DFT results

Compound & Symmetry & Case & Method & Result & lab value \\
\hline
PaN₂ & Fm3̄m, no. 225 & - & DFT-r2SCAN & largest atomic moment 0.34 μB; magnetisation 0.21 T; size of the spin polarisation at Fermi level 2 %; lead of parallel spins over the best other order 4 meV per magnetic atom & - \\
BeB2O4 & Pmn21 & - & DFT-r2SCAN & magnetic moment 0.00 μB per atom & - \\
Ti3Cr3GeSiSb & P-6 & - & DFT-r2SCAN & energy above competing phases 40 meV/atom; states at Fermi level 0.35 per eV per atom & - \\
CaAl2P2Te & R3m & - & AFQMC on cohesion (against r2SCAN) & correction by AFQMC to the cohesive energy 0.00 eV per atom & - \\
Co₂GaB & Cmcm, no. 63 & - & DFT-r2SCAN & density 8.13 g/cm³; energy above competing phases 155 meV/atom; cohesive energy 4.70 eV/atom; states at Fermi level 0.52 per eV per atom & - \\
HfTi₅Cr₆Ge₆ & Amm2, no. 38 & (120) surface plane & DFT-r2SCAN & surface energy 1.92 J/m² & - \\
Y₂Fe₃RhGe₄ & P4̄m2, no. 115 & - & DFT-r2SCAN & largest atomic moment 2.94 μB; magnetisation 0.60 T; size of the spin polarisation at Fermi level 23 %; lead of parallel spins over the best other order 13 meV per magnetic atom & - \\
Mn3Cu4Si & P-6m2 & - & DFT-r2SCAN & magnetic moment 0.00 μB per atom & - \\
TiO(NO₃)₂ (titanyl nitrate) & Pnma, no. 62 & - & r2SCAN+rVV10 & density 2.69 g/cm³; energy above competing phases 19 meV/atom; cohesive energy 4.62 eV/atom & - \\
Mo3N4 & P321 & - & DFT-r2SCAN & calculated band gap 0.00 eV & - \\
Ca₃Mn₂Ni₄As₆ & I4/mmm, no. 139 & - & DFT-r2SCAN & bulk modulus 64 GPa & - \\
Cu₇PdO₆ & C2/m, no. 12 & - & r2SCAN+U & density 6.28 g/cm³; energy above competing phases 25 meV/atom & - \\
La2FeS4 & I-4m2 & - & r2SCAN+rVV10 & largest atomic moment 3.24 μB; magnetisation 0.00 T; size of the spin polarisation at Fermi level 0.00 %; lead of parallel spins over the best other order -86 meV per magnetic atom & - \\
Na(H₂S)(SeH) & C2/m, no. 12 & (001) surface plane & r2SCAN+rVV10 & surface energy 0.15 J/m² & - \\
Sc₂SiTe₅ & P1̄, no. 2 & NM calculation & r2SCAN+rVV10 & calculated least direct gap 0.13 eV & - \\
KLi₃TiS₄ & P4̄3m, no. 215 & - & HSEsol & formation energy -1.49 eV per atom & - \\
HfSnWSe6 & P2 & - & r2SCAN+rVV10 & formation energy -0.80 eV per atom & - \\
C (carbon) & Pmma, no. 51 & NM calculation & DFT-r2SCAN & density 2.07 g/cm³; cohesive energy 7.44 eV/atom; states at Fermi level 0.082 per eV per atom & C (phase not stated): density 3.5 g/cm³ (293 K, higher of two allotrope values), cohesive energy 171.3 kcal/mol, or 7.428 eV per atom \\
CrB₄ (chromium tetraboride) & Pnnm, no. 58 & - & DFT-r2SCAN & shear modulus 280.6 GPa; Young's modulus 632 GPa & - \\
TaPd₂Se₄ & Pbam, no. 55 & - & r2SCAN+rVV10 & density 8.05 g/cm³; energy above competing phases 53 meV/atom; cohesive energy 4.61 eV/atom; states at Fermi level 0.22 per eV per atom & - \\
MgZrTe3 & Fddd & - & r2SCAN+rVV10 & formation energy -0.97 eV per atom & - \\
Mg₂Cr₅C₃ & P2₁/m, no. 11 & - & DFT-r2SCAN & density 4.89 g/cm³; energy above competing phases 62 meV/atom; cohesive energy 4.31 eV/atom; states at Fermi level 0.42 per eV per atom & - \\
PdGeAs₂ & P2₁2₁2₁, no. 19 & - & r2SCAN+rVV10 & calculated band gap 0.00 eV & - \\
Ba₂La₃Ti₂Nb₂O₁₅ & P3̄c1, no. 165 & - & DFT-r2SCAN & shear modulus 65 GPa; Young's modulus 168 GPa & - \\
Cu(OH)Br & P2₁/c, no. 14 & - & r2SCAN+rVV10 & formation energy -0.72 eV per atom & - \\
Ag2PdAl & P2/m & - & DFT-r2SCAN & density 9.19 g/cm³; energy above competing phases 59 meV/atom; cohesive energy 3.76 eV/atom; states at Fermi level 0.28 per eV per atom & - \\
MgNpRuO₆ & P2₁, no. 4 & - & DFT-r2SCAN & volume 12.0 Å³ per atom & - \\
GeMoO4 & P21/c & - & DFT-r2SCAN & volume 10.0 Å³ per atom & - \\
trippkeite (copper(II) metaarsenite) & - & - & r2SCAN+U+rVV10 & bulk modulus 47 GPa & - \\
BaSi₆N₈ & Imm2, no. 44 & - & r2SCAN+rVV10 & formation energy -1.38 eV per atom & - \\
BaSc₂Se₄ & P2/m, no. 10 & - & DFT-r2SCAN & shear modulus 28 GPa; Young's modulus 69 GPa & - \\
BaFe₂O₄ (barium monoferrite) & Cmc2₁, no. 36 & element: Fe & PBEsol+U+V (U and V by linear response) & largest moment of an atom by PBEsol+U+V 3.58 μB & - \\